Calculated properties

1. SiO2 on polar-face Al0.25Ga0.75N, Ga atom (bonded to 1 H at 1.88 Å and 4 N at 1.97 to 2.02 Å; bonded to the added H; 3.9 Å into the Al0.25Ga0.75N from the interface at the N face (000-1) of Al0.25Ga0.75N) at interstitial H (charge -1; 4.5 Å into the Al0.25Ga0.75N from the interface at the N face (000-1) of Al0.25Ga0.75N) in a stack: r2SCAN ΔSCF on HSE06 geometries (remark: atoms' shifts narrowly missed their lab check; one small model of the interface) Ga 2p core-level shift relative to the same atom in the defect-free structure -0.67 eV
2. TiN(100) (clean surface), adsorbed product of the step H2 → H* + H* (H2 dissociates at a bond to H), surface coverage 0.86 nm⁻²: r2SCAN on r2SCAN+rVV10 geometries (remark: the product may have lower forms) work function Φ of the adsorbate/substrate system 3.68 eV
3. OH/H-terminated Ge(100)-(2×1) (one of each per dimer, all OH on the same side of the dimer row), band of the Ge-O stretch of OH bonded to Ge (2 modes per cell) at the reacting site after the step O-H* + Hf(NEtMe)4 → O-Hf(NEtMe)3* + HNEtMe, cell area 1.3 nm²: DFT (PBEsol) (remark: not checked against measurements; the product may have lower forms) per-cell infrared absorption intensity for light polarized normal to the surface 22 km/mol
4. niobium carbide (NbC) in Fm-3m, Sc diffusing by the vacancy mechanism, occupying the Nb lattice site, associated with a missing Nb atom: PBEsol on r2SCAN geometries (remark: the same calculation in r2SCAN missed its lab check; the ideal crystal is unstable in this method) diffusion activation energy at constant vacancy concentration 5.48 eV